Relaxed structures from a DFT study of Al on Zn's site in MgZn7Se8 (F-43m)

They can include metastable forms and reference structures, such as a clean host or a free molecule. Learned potentials proposed many of the starting structures, and made any amorphous part.

A periodic cell (AlMg4Se32Zn27, charge +1), relaxed in r2SCAN with forces of up to 0.12 eV/Å left:
64
Lattice="0 11.4043 0 -11.4043 0 0 0 0 11.4043" pbc="T T T"
Zn -2.841 2.832 0.009
Zn -8.568 8.556 0.002
Se -4.28 1.43 1.429
Se -7.165 4.242 1.442
Se -1.432 4.281 1.428
Se -9.975 7.125 1.428
Se -4.236 7.172 1.443
Se -7.125 9.969 1.425
Se -1.457 9.951 1.445
Se -9.947 1.462 1.454
Zn -2.844 -0.001 2.835
Zn -5.739 2.834 2.828
Zn -0.011 2.841 2.842
Zn -8.573 5.666 2.829
Zn -2.838 5.737 2.828
Zn -5.668 8.57 2.831
Zn -0.003 8.564 2.832
Zn -8.567 11.394 2.833
Se -7.166 1.449 4.232
Se -9.95 4.237 4.237
Se -1.451 7.166 4.232
Se -4.237 9.953 4.236
Se -1.436 1.432 4.275
Se -4.307 4.31 4.303
Se -7.093 7.099 4.304
Se -9.972 9.97 4.271
Mg -5.698 0.004 5.696
Zn -8.572 2.825 5.669
Zn -2.831 2.832 5.739
Mg -11.402 5.706 5.694
Al -5.7 5.704 5.703
Zn -8.573 8.574 5.735
Zn -2.833 8.569 5.667
Zn -0.004 11.397 5.696
Se -9.972 1.426 7.121
Se -7.096 4.309 7.095
Se -4.304 7.1 7.095
Se -1.431 9.971 7.12
Se -4.239 1.454 7.163
Se -1.446 4.243 7.159
Se -9.953 7.168 7.158
Se -7.158 9.954 7.156
Zn -5.667 2.832 8.576
Zn 0.001 2.833 8.559
Zn -8.579 5.736 8.568
Zn -2.83 5.664 8.571
Zn -5.739 8.571 8.572
Zn -0.008 8.559 8.558
Zn -8.562 11.397 8.558
Zn -2.847 11.393 8.558
Se -1.462 1.454 9.941
Se -7.166 7.163 9.948
Se -9.947 9.942 9.942
Se -7.125 1.428 9.965
Se -4.234 4.238 9.953
Se -9.974 4.277 9.964
Se -1.431 7.127 9.966
Se -4.28 9.974 9.966
Mg -11.4 0.003 11.397
Zn -8.565 2.838 11.39
Mg -5.698 5.706 11.399
Zn -0.003 5.702 11.399
Zn -2.84 8.567 11.388
Zn -5.703 11.399 11.402

A periodic cell (AlMg4Se32Zn27, charge -1), relaxed in r2SCAN:
64
Lattice="0 11.4043 0 -11.4043 0 0 0 0 11.4043" pbc="T T T"
Zn -8.576 2.832 0
Zn -0.009 5.677 0.003
Zn -8.538 8.559 0.027
Zn -5.728 11.389 0.009
Se -4.292 1.421 1.404
Se -1.433 4.27 1.432
Se -9.988 7.115 1.4
Se -4.231 7.164 1.382
Se -9.946 1.442 1.47
Se -7.176 4.236 1.456
Se -1.453 9.945 1.452
Se -7.092 9.951 1.458
Zn -2.83 0.045 2.826
Zn -5.735 2.806 2.846
Zn -8.614 5.666 2.845
Zn -11.366 8.564 2.839
Zn -11.402 2.849 2.86
Zn -2.878 5.734 2.877
Zn -5.61 8.494 2.943
Zn -8.539 11.376 2.852
Se -4.246 4.168 4.246
Se -7.267 7.153 4.249
Se -1.386 7.168 4.233
Se -4.239 10.069 4.242
Se -1.407 1.421 4.29
Se -7.206 1.465 4.257
Se -9.955 4.207 4.269
Se -9.988 9.996 4.29
Al -4.876 6.544 4.876
Zn -2.933 8.507 5.62
Mg -5.727 0.049 5.726
Zn -2.848 2.805 5.735
Mg -11.385 5.699 5.717
Zn -8.608 8.557 5.738
Zn -0.009 11.393 5.727
Zn -8.514 2.9 5.798
Se -9.988 1.421 7.139
Se -7.062 4.348 7.061
Se -1.453 9.956 7.097
Se -4.259 1.464 7.205
Se -1.458 4.236 7.173
Se -9.952 7.147 7.207
Se -7.175 9.949 7.173
Se -4.247 7.156 7.261
Zn -5.8 2.901 8.514
Zn -8.514 5.613 8.514
Zn -0.026 8.557 8.539
Zn -2.856 11.376 8.538
Zn -8.578 0 8.575
Zn -0.005 2.831 8.574
Zn -2.849 5.665 8.609
Zn -5.739 8.557 8.604
Se -1.474 1.442 9.945
Se -7.14 1.419 9.987
Se -4.271 4.209 9.953
Se -9.986 4.263 9.983
Se -7.207 7.148 9.951
Se -1.406 7.116 9.984
Se -9.954 9.928 9.954
Se -4.291 9.994 9.986
Mg -11.402 0 11.4
Zn -2.862 2.85 11.401
Mg -5.719 5.698 11.384
Zn -2.841 8.564 11.365

A periodic cell (AlMg4Se32Zn27, charge +1), relaxed in r2SCAN with forces of up to 0.12 eV/Å left:
64
Lattice="0 11.4043 0 -11.4043 0 0 0 0 11.4043" pbc="T T T"
Se -4.29 1.416 1.417
Se -9.984 7.132 1.417
Se -1.468 9.937 1.443
Se -7.15 9.977 1.418
Se -9.976 1.49 1.485
Se -7.166 4.247 1.452
Se -1.394 4.244 1.451
Se -4.238 7.15 1.461
Zn -5.722 2.84 2.836
Al -0.006 2.847 2.848
Zn -8.544 5.725 2.816
Zn -5.72 8.539 2.841
Zn -0.024 8.542 2.839
Zn -2.874 11.378 2.815
Zn -2.878 5.71 2.889
Zn -8.547 11.373 2.889
Se -7.171 1.461 4.24
Se -1.396 1.454 4.244
Se -9.978 4.209 4.205
Se -1.467 7.161 4.241
Se -4.245 9.94 4.229
Se -4.299 4.267 4.266
Se -7.143 7.119 4.272
Se -9.989 9.958 4.269
Zn -8.547 2.815 5.73
Zn -2.877 2.887 5.714
Zn -5.724 5.694 5.702
Mg -0.018 5.712 5.704
Zn -8.558 8.541 5.71
Zn -2.877 8.537 5.706
Zn -11.376 11.373 5.718
Mg -5.699 11.402 5.695
Se -9.986 1.419 7.13
Se -4.237 1.461 7.148
Se -7.141 4.27 7.12
Se -4.291 7.113 7.123
Se -7.164 9.944 7.146
Se -1.435 9.975 7.11
Se -1.461 4.245 7.154
Se -9.952 7.154 7.153
Zn -5.717 2.833 8.548
Zn -0.024 2.84 8.543
Zn -8.557 5.705 8.541
Zn -5.722 8.541 8.539
Zn -0.018 8.536 8.545
Zn -8.559 11.378 8.548
Zn -2.871 11.384 8.545
Zn -2.872 5.687 8.55
Se -1.47 1.448 9.932
Se -4.247 4.225 9.944
Se -7.166 7.151 9.936
Se -9.958 9.937 9.937
Se -7.15 1.419 9.979
Se -9.987 4.27 9.954
Se -1.435 7.108 9.976
Se -4.292 9.967 9.967
Zn -2.875 2.809 11.384
Zn -8.545 2.888 11.375
Zn -11.372 5.713 11.376
Mg -5.698 5.704 11.394
Zn -8.559 8.543 11.38
Zn -2.869 8.538 11.389
Zn -5.721 11.386 11.392
Mg -0.019 11.392 11.386

A periodic cell (AlMg4Se32Zn27, charge -1), relaxed in r2SCAN with forces of up to 0.14 eV/Å left:
64
Lattice="0 11.4043 0 -11.4043 0 0 0 0 11.4043" pbc="T T T"
Zn -8.527 2.891 0.014
Zn -11.372 5.679 0.028
Zn -8.615 8.577 0.027
Mg -0.14 0.045 0.133
Se -4.391 1.465 1.345
Se -1.484 4.261 1.411
Se -1.396 9.671 1.354
Se -7.143 9.96 1.446
Se -9.879 1.455 1.48
Se -7.162 4.269 1.486
Se -9.937 7.073 1.46
Se -4.281 7.102 1.478
Zn -2.38 0.321 2.269
Al -0.682 2.112 2.326
Zn -5.744 2.832 2.872
Zn -2.887 5.684 2.908
Zn -11.389 8.448 2.892
Zn -5.609 8.627 2.901
Zn -8.535 11.373 2.91
Zn -8.553 5.661 2.967
Se -4.068 10.094 4.063
Se -9.999 4.179 4.172
Se -7.171 1.451 4.291
Se -4.308 4.255 4.311
Se -1.465 7.107 4.296
Se -7.086 7.18 4.281
Se -9.999 9.952 4.295
Se -1.349 1.514 4.57
Zn -2.894 8.631 5.606
Mg -5.608 11.353 5.605
Zn -8.609 2.921 5.664
Mg -11.323 5.652 5.683
Zn -5.717 5.737 5.73
Zn -8.524 8.557 5.732
Zn -2.884 2.906 5.818
Zn -11.353 11.375 5.815
Se -7.146 4.303 7.13
Se -4.266 7.183 7.1
Se -1.438 9.949 7.15
Se -7.134 9.992 7.143
Se -9.931 1.442 7.166
Se -4.292 1.448 7.179
Se -1.435 4.292 7.193
Se -9.946 7.186 7.175
Zn -0.019 2.821 8.544
Zn -5.745 2.87 8.548
Zn -2.856 5.736 8.518
Zn -5.729 8.569 8.545
Zn -2.878 11.385 8.538
Zn -8.568 5.725 8.569
Zn -11.387 8.567 8.602
Zn -8.559 11.393 8.584
Se -1.5 1.457 9.923
Se -4.287 4.298 9.887
Se -7.151 1.433 9.976
Se -9.977 4.262 9.978
Se -1.405 7.07 9.964
Se -7.193 7.199 9.954
Se -4.287 9.95 9.995
Se -9.99 10.004 9.995
Zn -2.944 2.845 11.347
Mg -5.744 5.705 11.389
Zn -2.893 8.416 11.366
Zn -5.762 11.379 11.391

A periodic cell (AlMg8Se64Zn55, charge +1), relaxed in r2SCAN:
128
Lattice="-11.4043 0 11.4043 0 11.4043 11.4043 -11.4043 11.4043 0" pbc="T T T"
Mg -5.702 5.701 0.006
Zn -8.551 8.551 0.004
Zn -8.553 5.703 2.856
Zn -2.868 5.732 2.892
Zn -8.528 11.383 2.89
Se -4.279 4.28 4.279
Se -7.125 7.13 4.276
Se -9.973 9.971 4.28
Se -12.798 12.858 4.255
Mg -5.701 0.005 5.702
Zn -8.552 2.858 5.7
Zn -2.868 2.896 5.728
Mg -11.399 5.7 5.701
Zn -5.707 5.716 5.715
Mg -0.015 5.722 5.722
Zn -8.54 8.547 5.716
Zn -14.247 8.553 5.702
Zn -11.365 11.385 5.728
Mg -5.691 11.401 5.71
Zn -8.529 14.224 5.731
Se -7.125 4.275 7.13
Se -4.27 7.132 7.132
Se -12.827 9.989 7.127
Se -9.975 12.834 7.142
Se -9.947 7.162 7.161
Se -7.156 9.949 7.165
Se -15.636 12.866 7.154
Se -12.854 15.651 7.172
Zn -8.55 0.007 8.549
Zn -8.538 5.719 8.544
Zn -5.695 2.861 8.553
Zn -14.248 5.706 8.55
Zn -2.852 5.713 8.563
Zn -17.104 8.56 8.558
Zn -11.395 8.559 8.556
Zn -5.696 8.559 8.557
Zn -14.25 11.415 8.562
Zn -8.54 11.399 8.567
Zn -11.404 14.262 8.577
Zn -5.696 14.254 8.557
Zn -8.553 17.113 8.565
Se -7.154 7.163 9.95
Se -9.944 9.949 9.95
Se -15.641 15.648 9.948
Se -9.974 4.28 9.97
Se -12.827 7.127 9.988
Se -15.676 9.984 9.983
Se -4.268 9.983 9.982
Se -18.534 12.835 9.987
Se -7.124 12.836 9.984
Se -12.859 12.865 9.953
Se -9.973 15.684 9.986
Se -12.822 18.535 9.983
Zn -8.529 2.893 11.38
Zn -11.365 5.73 11.383
Zn -14.251 8.566 11.411
Zn -8.539 8.568 11.397
Zn -2.851 8.552 11.403
Zn -17.098 11.413 11.411
Mg -11.399 11.409 11.41
Zn -5.705 11.402 11.401
Mg -0.015 11.391 11.392
Zn -2.869 14.224 11.383
Zn -14.249 14.264 11.409
Zn -8.554 14.258 11.413
Mg -17.094 17.114 11.402
Zn -11.403 17.109 11.412
Se -9.976 7.142 12.834
Se -18.535 9.987 12.834
Se -7.125 9.983 12.837
Se -15.673 12.834 12.834
Se -4.278 12.836 12.835
Se -12.827 15.682 12.835
Se -9.973 18.534 12.835
Se -12.799 4.254 12.859
Se -15.637 7.156 12.864
Se -12.862 9.952 12.866
Se -21.373 12.891 12.89
Se -9.944 12.866 12.866
Se -18.558 15.648 12.87
Se -7.16 15.651 12.867
Se -15.643 18.568 12.868
Se -12.854 21.346 12.868
Zn -8.529 5.734 14.222
Zn -2.869 11.386 14.221
Zn -17.1 8.557 14.262
Zn -11.403 8.579 14.26
Zn -5.696 8.56 14.253
Zn -14.249 11.413 14.261
Zn -8.552 11.415 14.256
Al -22.804 14.258 14.257
Zn -17.084 14.261 14.259
Zn -11.4 14.26 14.257
Zn -5.716 14.262 14.26
Zn -14.249 17.111 14.255
Zn -11.402 19.945 14.26
Se -15.642 9.949 15.647
Se -18.556 12.869 15.648
Se -21.374 15.625 15.626
Se -9.942 15.649 15.649
Se -12.853 7.171 15.651
Se -9.972 9.986 15.683
Se -12.826 12.835 15.683
Se -7.157 12.866 15.651
Se -15.673 15.684 15.684
Se -18.534 18.53 15.684
Se -12.859 18.565 15.653
Se -15.635 21.36 15.651
Zn -14.256 8.566 17.115
Zn -8.552 8.568 17.109
Zn -11.403 11.413 17.107
Zn -14.249 14.257 17.107
Zn -17.097 17.109 17.107
Se -12.823 9.982 18.535
Se -9.972 12.834 18.533
Se -18.536 15.683 18.531
Se -15.675 18.537 18.536
Se -15.643 12.868 18.567
Se -12.861 15.651 18.566
Se -21.342 18.567 18.565
Se -18.559 21.355 18.568
Zn -11.402 14.261 19.942
Zn -11.402 8.559 19.961
Zn -14.255 11.405 19.954
Se -12.853 12.868 21.348
Se -15.635 15.652 21.358
Se -18.558 18.568 21.355
Se -21.34 21.357 21.356

A periodic cell (AlMg4Se32Zn27, charge +1), relaxed in HSE06:
64
Lattice="0 11.4043 0 -11.4043 0 0 0 0 11.4043" pbc="T T T"
Se -4.294 1.418 1.424
Se -7.161 4.241 1.443
Se -1.409 4.238 1.447
Se -9.991 7.133 1.416
Se -4.247 7.142 1.449
Se -1.454 9.944 1.439
Se -7.143 9.98 1.422
Se -9.985 1.477 1.477
Zn -5.715 2.843 2.841
Al -0.007 2.846 2.843
Zn -8.548 5.718 2.806
Zn -5.711 8.546 2.844
Zn -0.021 8.547 2.84
Zn -2.875 11.374 2.806
Zn -2.877 5.711 2.885
Zn -8.55 11.371 2.884
Se -7.164 1.449 4.234
Se -1.406 1.448 4.234
Se -9.984 4.214 4.214
Se -1.461 7.157 4.242
Se -4.248 9.953 4.238
Se -4.289 4.265 4.267
Se -7.145 7.115 4.266
Se -9.994 9.963 4.268
Zn -8.55 2.8 5.721
Zn -2.875 2.879 5.715
Zn -5.715 5.694 5.699
Mg -0.024 5.711 5.704
Zn -8.558 8.549 5.704
Zn -2.869 8.546 5.699
Zn -11.384 11.375 5.715
Mg -5.704 11.4 5.691
Se -9.993 1.414 7.131
Se -4.248 1.449 7.143
Se -7.146 4.264 7.113
Se -9.954 7.149 7.147
Se -4.284 7.121 7.121
Se -7.16 9.95 7.146
Se -1.439 9.977 7.116
Se -1.458 4.246 7.151
Zn -0.02 2.841 8.546
Zn -8.558 5.7 8.548
Zn -5.716 8.545 8.544
Zn -0.017 8.542 8.549
Zn -2.867 11.39 8.549
Zn -5.71 2.838 8.552
Zn -2.866 5.692 8.55
Zn -8.559 11.385 8.551
Se -1.458 1.442 9.938
Se -7.166 7.153 9.944
Se -9.962 9.945 9.945
Se -7.144 1.419 9.98
Se -4.244 4.234 9.956
Se -9.991 4.269 9.962
Se -1.438 7.114 9.981
Se -4.285 9.969 9.97
Zn -2.876 2.797 11.384
Zn -8.548 2.88 11.376
Zn -11.381 5.71 11.382
Mg -5.703 5.7 11.392
Zn -2.864 8.547 11.396
Zn -8.561 8.551 11.391
Zn -5.713 11.388 11.395
Mg -0.021 11.39 11.385

A periodic cell (AlMg4Se32Zn27, net moment 1 μB), relaxed in HSE06 with forces of up to 0.14 eV/Å left:
64
Lattice="0 11.4043 0 -11.4043 0 0 0 0 11.4043" pbc="T T T"
Se -4.292 1.415 1.419
Se -7.166 4.239 1.449
Se -1.404 4.238 1.45
Se -9.992 7.125 1.418
Se -1.462 9.939 1.446
Se -7.144 9.976 1.419
Se -9.989 1.486 1.486
Se -4.245 7.147 1.453
Zn -5.71 2.846 2.839
Al -0.022 2.848 2.84
Zn -8.548 5.716 2.812
Zn -5.718 8.543 2.845
Zn -0.013 8.547 2.84
Zn -2.871 11.384 2.813
Zn -2.878 5.703 2.878
Zn -8.552 11.368 2.877
Se -7.168 1.453 4.235
Se -1.394 1.454 4.234
Se -9.989 4.2 4.202
Se -1.462 7.155 4.24
Se -4.245 9.947 4.235
Se -4.294 4.268 4.27
Se -7.144 7.113 4.269
Se -9.993 9.964 4.272
Zn -8.552 2.811 5.724
Zn -2.869 2.878 5.705
Zn -5.718 5.697 5.701
Mg -0.021 5.702 5.703
Zn -8.555 8.546 5.698
Zn -2.867 8.543 5.707
Zn -11.389 11.379 5.712
Mg -5.707 11.397 5.696
Se -9.993 1.415 7.126
Se -4.244 1.455 7.143
Se -7.143 4.268 7.115
Se -9.955 7.148 7.146
Se -4.287 7.117 7.122
Se -7.164 9.944 7.149
Se -1.435 9.976 7.115
Se -1.461 4.242 7.152
Zn -5.716 2.843 8.55
Zn -0.012 2.845 8.543
Zn -8.559 5.695 8.546
Zn -2.861 5.699 8.548
Zn -5.708 8.548 8.543
Zn -0.015 8.543 8.549
Zn -8.556 11.393 8.547
Zn -2.866 11.386 8.546
Se -1.462 1.447 9.937
Se -4.245 4.235 9.947
Se -7.164 7.151 9.941
Se -9.956 9.946 9.945
Se -7.144 1.418 9.978
Se -9.992 4.269 9.965
Se -1.434 7.115 9.977
Se -4.287 9.972 9.973
Zn -2.876 2.809 11.391
Zn -8.547 2.877 11.373
Zn -11.388 5.708 11.382
Mg -5.704 5.696 11.396
Zn -8.56 8.545 11.398
Zn -2.86 8.546 11.391
Zn -5.718 11.39 11.395
Mg -0.023 11.389 11.391

A periodic cell (AlMg4Se32Zn27, charge -1), relaxed in HSE06:
64
Lattice="0 11.4043 0 -11.4043 0 0 0 0 11.4043" pbc="T T T"
Zn -8.521 2.898 0.01
Zn -11.372 5.686 0.028
Zn -8.607 8.574 0.019
Mg -0.117 0.046 0.134
Se -4.405 1.463 1.347
Se -1.474 4.274 1.415
Se -1.413 9.675 1.37
Se -9.857 1.459 1.481
Se -7.154 4.271 1.486
Se -9.936 7.08 1.455
Se -4.285 7.109 1.488
Se -7.141 9.951 1.454
Zn -2.385 0.342 2.256
Al -0.668 2.124 2.304
Zn -5.746 2.83 2.875
Zn -2.879 5.688 2.911
Zn -11.388 8.447 2.896
Zn -5.614 8.627 2.915
Zn -8.527 11.37 2.919
Zn -8.567 5.652 2.965
Se -10.03 4.156 4.147
Se -4.067 10.101 4.07
Se -7.161 1.444 4.302
Se -4.302 4.254 4.312
Se -1.464 7.112 4.303
Se -7.099 7.167 4.276
Se -10 9.957 4.302
Se -1.353 1.515 4.552
Zn -2.897 8.633 5.611
Mg -5.606 11.35 5.613
Zn -8.619 2.923 5.654
Mg -11.322 5.642 5.67
Zn -5.716 5.732 5.72
Zn -8.53 8.554 5.724
Zn -2.878 2.906 5.82
Zn -11.356 11.385 5.811
Se -7.152 4.298 7.121
Se -4.273 7.18 7.099
Se -1.438 9.948 7.147
Se -7.132 9.987 7.137
Se -9.923 1.439 7.17
Se -4.288 1.439 7.179
Se -1.433 4.301 7.196
Se -9.954 7.174 7.166
Zn -0.016 2.826 8.546
Zn -5.748 2.858 8.541
Zn -2.859 5.742 8.522
Zn -5.722 8.563 8.541
Zn -2.869 11.384 8.547
Zn -8.566 5.718 8.562
Zn -11.398 8.563 8.597
Zn -8.552 11.392 8.583
Se -1.493 1.46 9.932
Se -4.292 4.294 9.893
Se -7.145 1.434 9.985
Se -9.981 4.266 9.981
Se -1.408 7.076 9.973
Se -7.184 7.188 9.954
Se -9.998 10.006 9.997
Se -4.291 9.955 9.99
Zn -2.941 2.858 11.355
Mg -5.74 5.708 11.398
Zn -2.908 8.42 11.365
Zn -5.766 11.372 11.396

A periodic cell (AlMg4Se32Zn27, charge +1), relaxed in DD-RSH-CAM with forces of up to 0.12 eV/Å left:
64
Lattice="0 11.4043 0 -11.4043 0 0 0 0 11.4043" pbc="T T T"
Se -4.291 1.419 1.425
Se -7.155 4.247 1.438
Se -9.992 7.131 1.418
Se -4.25 7.134 1.445
Se -7.147 9.981 1.424
Se -1.447 9.953 1.433
Se -10.005 1.486 1.487
Se -1.395 4.222 1.463
Zn -5.716 2.843 2.84
Al -0.006 2.845 2.843
Zn -8.553 5.711 2.809
Zn -5.71 8.547 2.843
Zn -0.022 8.548 2.839
Zn -2.869 11.38 2.81
Zn -2.871 5.706 2.881
Zn -8.555 11.378 2.881
Se -7.16 1.444 4.239
Se -1.392 1.463 4.219
Se -10.003 4.204 4.204
Se -1.454 7.148 4.246
Se -4.252 9.96 4.242
Se -4.287 4.262 4.264
Se -7.148 7.113 4.264
Se -9.996 9.965 4.266
Zn -8.555 2.804 5.714
Zn -2.869 2.876 5.709
Zn -5.714 5.692 5.698
Mg -0.022 5.706 5.697
Zn -2.868 8.545 5.697
Zn -8.559 8.55 5.702
Zn -11.388 11.382 5.708
Mg -5.703 11.403 5.689
Se -9.994 1.416 7.13
Se -4.251 1.444 7.135
Se -7.149 4.261 7.112
Se -1.45 4.251 7.142
Se -9.963 7.14 7.139
Se -4.283 7.119 7.12
Se -7.153 9.958 7.138
Se -1.438 9.979 7.114
Zn -0.021 2.841 8.546
Zn -8.56 5.699 8.549
Zn -5.716 8.546 8.544
Zn -0.017 8.542 8.549
Zn -2.865 11.392 8.55
Zn -5.71 2.838 8.552
Zn -2.865 5.689 8.55
Zn -8.561 11.386 8.551
Se -1.452 1.438 9.947
Se -7.147 1.42 9.982
Se -4.248 4.237 9.964
Se -9.993 4.266 9.964
Se -7.16 7.146 9.952
Se -1.437 7.111 9.983
Se -9.97 9.953 9.954
Se -4.285 9.969 9.97
Zn -2.87 2.801 11.389
Zn -8.553 2.878 11.383
Zn -11.385 5.704 11.388
Mg -5.702 5.7 11.392
Zn -2.863 8.548 11.398
Zn -8.562 8.55 11.392
Zn -5.713 11.39 11.397
Mg -0.019 11.397 11.39

A periodic cell (AlMg4Se32Zn27, charge -1), relaxed in DD-RSH-CAM:
64
Lattice="0 11.4043 0 -11.4043 0 0 0 0 11.4043" pbc="T T T"
Zn -8.514 2.898 0.01
Zn -11.373 5.692 0.028
Zn -8.605 8.571 0.016
Mg -0.108 0.052 0.139
Se -4.401 1.465 1.357
Se -1.464 4.282 1.424
Se -1.406 9.694 1.369
Se -9.853 1.458 1.482
Se -7.146 4.281 1.483
Se -9.939 7.085 1.456
Se -4.287 7.101 1.484
Se -7.142 9.95 1.453
Zn -2.408 0.332 2.293
Al -0.655 2.133 2.281
Zn -5.748 2.829 2.879
Zn -2.869 5.693 2.917
Zn -11.394 8.45 2.896
Zn -5.618 8.623 2.911
Zn -8.521 11.373 2.925
Zn -8.578 5.647 2.963
Se -10.058 4.144 4.131
Se -4.08 10.111 4.077
Se -7.154 1.442 4.317
Se -4.302 4.255 4.312
Se -1.454 7.11 4.319
Se -7.106 7.161 4.278
Se -10.001 9.957 4.298
Se -1.354 1.512 4.52
Zn -8.634 2.919 5.646
Zn -2.891 8.642 5.614
Mg -5.604 11.355 5.625
Mg -11.322 5.631 5.666
Zn -5.716 5.727 5.718
Zn -8.537 8.555 5.722
Zn -2.871 2.904 5.81
Zn -11.359 11.39 5.799
Se -7.159 4.291 7.113
Se -4.27 7.18 7.093
Se -7.127 9.987 7.131
Se -1.436 9.955 7.149
Se -9.934 1.442 7.168
Se -4.282 1.437 7.176
Se -1.425 4.302 7.19
Se -9.962 7.162 7.157
Zn -5.745 2.852 8.539
Zn -2.86 5.74 8.52
Zn -5.719 8.558 8.536
Zn -0.016 2.83 8.553
Zn -8.566 5.713 8.556
Zn 0 8.561 8.593
Zn -8.556 11.389 8.574
Zn -2.865 11.386 8.557
Se -1.481 1.452 9.938
Se -4.295 4.298 9.904
Se -7.146 1.429 9.979
Se -9.978 4.267 9.984
Se -1.414 7.078 9.974
Se -7.181 7.182 9.955
Se -10.003 10.01 10.002
Se -4.293 9.953 9.993
Zn -2.925 2.857 11.364
Mg -5.74 5.712 11.399
Zn -2.909 8.43 11.371
Zn -5.763 11.373 11.4

A periodic cell (AlMg4Se32Zn27, net moment 1 μB), relaxed in DD-RSH-CAM:
64
Lattice="0 11.4043 0 -11.4043 0 0 0 0 11.4043" pbc="T T T"
Se -4.295 1.416 1.419
Se -7.157 4.246 1.442
Se -9.992 7.127 1.418
Se -4.252 7.14 1.445
Se -1.454 9.944 1.438
Se -7.148 9.976 1.421
Se -9.996 1.479 1.48
Se -1.407 4.236 1.451
Zn -5.711 2.845 2.841
Al -0.014 2.849 2.839
Zn -8.547 5.715 2.812
Zn -5.715 8.545 2.844
Zn -0.013 8.547 2.842
Zn -2.872 11.382 2.811
Zn -2.878 5.705 2.877
Zn -8.553 11.371 2.877
Se -7.16 1.445 4.243
Se -1.396 1.455 4.232
Se -9.995 4.207 4.209
Se -1.457 7.149 4.247
Se -4.251 9.954 4.244
Se -4.295 4.268 4.27
Se -7.144 7.114 4.27
Se -9.991 9.961 4.272
Zn -8.552 2.811 5.721
Zn -2.87 2.879 5.707
Zn -5.719 5.696 5.704
Mg -0.021 5.704 5.703
Zn -8.555 8.546 5.702
Zn -2.867 8.543 5.706
Zn -11.387 11.378 5.712
Mg -5.706 11.397 5.696
Se -9.991 1.415 7.13
Se -4.249 1.446 7.136
Se -7.147 4.266 7.117
Se -1.453 4.25 7.148
Se -9.961 7.141 7.141
Se -4.288 7.119 7.122
Se -7.156 9.95 7.143
Se -1.437 9.977 7.114
Zn -5.714 2.844 8.548
Zn -0.013 2.845 8.544
Zn -8.558 5.697 8.547
Zn -2.863 5.699 8.547
Zn -5.71 8.548 8.544
Zn -0.014 8.545 8.547
Zn -8.556 11.389 8.548
Zn -2.866 11.387 8.546
Se -1.456 1.44 9.942
Se -7.159 7.145 9.947
Se -7.144 1.418 9.977
Se -4.251 4.242 9.954
Se -9.991 4.269 9.963
Se -1.435 7.115 9.977
Se -9.963 9.951 9.952
Se -4.288 9.971 9.971
Zn -2.877 2.809 11.387
Zn -8.547 2.877 11.375
Zn -11.389 5.707 11.383
Mg -5.705 5.699 11.394
Zn -8.559 8.545 11.396
Zn -2.862 8.546 11.391
Zn -5.719 11.387 11.395
Mg -0.022 11.39 11.388
